Calculated properties

crystal & symmetry & case & theory & remark & result \\
\hline
Mo2C & Pbcn, no. 60 & Ti impurity, chemical potentials bounded by the elemental phases or spontaneous vacancy formation, competing compounds not considered & RPBE on r2SCAN geometries & the same calculation in r2SCAN missed its lab check & Q (V_Mo mechanism, equilibrium, Mo-rich, from the most stable site) 5.05 eV; equilibrium activation energy for diffusion by the Mo vacancy mechanism, relative to its most stable site (C-rich limit) 4.78 eV \\
glassy CaMgSi2O6 & - & reaction Ca-O + H2 → Ca-H + H-O of one molecule with one Ca-O bond, at one 2.45 Å bond picked for a low product, with the attacked Ca bonded to 5 O, and the leaving O to 1 Si, 1 Mg and 1 Ca at angles of 98° and 137° to the bond, at the transition state & r2SCAN+rVV10 & a learned potential made the glass; other bonds change too & net Bader charge of the calcium atom under attack 1.61 e; partial charge (Bader) on the leaving O -1.48 e; Bader charge of the molecule's attacking hydrogen -0.70 e; QTAIM charge of the transferred H atom 0.57 e \\
gaseous Si(iPr)F3 & - & name: trifluoro(isopropyl)silane & G0W0@ωB97X-D3(BJ)//ωB97X-D3(BJ) & - & BE of occupied level 13 (levels counted from the highest, degeneracies grouped) 19.6 eV \\
the reaction Al(CH3CH(CH2)CH3)(Me-amd)* → Al(CH3CH(CH2)CH3)* + Me-amd* on Al-terminated Ni2Al3(10-11) & - & Me-amd: N,N'-dimethylacetamidinate & rev-vdW-DF2 & DFT didn't follow the whole path & stretched Al-N bond length in the TS geometry (bond breaking) 2.61 Å; absolute value of the transition-state imaginary frequency, frozen slab 106 cm⁻¹; ΔZPE‡ (forward) 0.02 eV \\